monoclinic ordered Sr2ZnSb1.5P0.5 (Cm) / GGA-PBEsol / alloy formation enthalpy from the Ibam parent compounds Sr2ZnSb2 and Sr2ZnP2: 19.75 meV per atom